When S-doped wurtzite ZnO (8.33% anion substitution) (stress-free, Zn48O44S4 cell) is calculated with r2SCAN+rVV10, the Q_Bader(Zn), mean is 1.26 e, the Q_Bader(O), mean is -1.29 e and the Q_Bader(S), mean is -1.01 e.
We ran r2SCAN+rVV10 on zinc blende ZnO with S on 2.08% of the anion sites (stress-free, Zn48O47S cell) and found that its Q_Bader(Zn), mean is 1.27 e, its Q_Bader(O), mean is -1.28 e and its Q_Bader(S), mean is -0.99 e.
We ran r2SCAN+rVV10 on layered hexagonal (held flat) ZnO with Ca on 25% of the cation sites (clamped to the wurtzite phase's (0001) plane at +2% biaxial strain, one quasi-random Zn36Ca12O48 cell) and found that its Q_Bader(Zn), mean is 1.28 e, its Q_Bader(Ca), mean is 1.51 e and its Q_Bader(O), mean is -1.34 e.